First-principles data

| compound | space group | functional | result |
|---|---|---|---|
| Br1 N1 Np1 | R-3m, No. 166 | r2SCAN+rVV10 | E_f -1.78 eV atom⁻¹ |
| Ba1 Ga2 Sn6 | P4/mmm, No. 123 | r²SCAN | bulk resistivity times mean free path along the axis where the product is largest 19.0 ×10⁻¹⁶ Ω m² |
| LiVRhGa | F-43m | r²SCAN | conduction-band effective mass 0.66 m₀ |
| Fr1 Li1 Se2 Zn1 | I-4m2, No. 119 | r2SCAN+rVV10 | hole eff. mass (ab plane) 1.0 m₀; hole effective mass along c 2.5 m₀ |
| Li6 N4 Os1 | P42/nmc, No. 137 | r²SCAN | conduction-band effective mass 3.90 m₀ |
| Bi1 In3 Mg12 | P4/mmm, No. 123 | r²SCAN | DOS(EF) (with SOC) 0.43 per eV per atom |
| CsAlTe3 | P21/c | r2SCAN+rVV10 | conduction-band effective mass 2.10 m₀ |
| Ag2 Mg5 | Ibam, No. 72 | r²SCAN | ε2 at 0.5 eV excluding the intraband (Drude) term 93; ε2 at 0.75 eV excluding the intraband (Drude) term 45; ε2 at 1 eV excluding the intraband (Drude) term 25; ε2 at 1.25 eV excluding the intraband (Drude) term 22; ε2 at 1.5 eV excluding the intraband (Drude) term 21; ε2 at 2 eV excluding the intraband (Drude) term 13 |